DFT results

a t-ZrO2 (101) slab in vacuum (P42/nmc, 6 cation layers) (indexed on a 3.6 × 3.6 × 5.2 Å cell, with 2 H2O taken up on each face, doped with 2 Al for Zr and 1 O vacancy per 45 Å² cell, dopants in the second cation layer) was studied in one-shot HSE06 on r2SCAN+rVV10 orbitals and geometries (remark: the same calculation in r2SCAN+rVV10 missed its lab check; includes a lasting rearrangement of the host; the doped film is only metastable with the dopants in the middle), where its E(Al in the given layer) − E(Al at the film center) equals -0.346 eV per Al.
Within PBEsol on r2SCAN+rVV10 geometries, an unsupported 6-cation-layer slab model of the rutile (P42/mnm) SnO2 (110) surface (2×1 cell, bare, 2 Al on Sn sites and 1 O vacancy per 43 Å² cell, dopants in the outermost cation layer) (remark: the same calculation in r2SCAN+rVV10 missed its lab check) is found to have an E(Al in the given layer) − E(Al at the film center) of -0.189 eV per Al.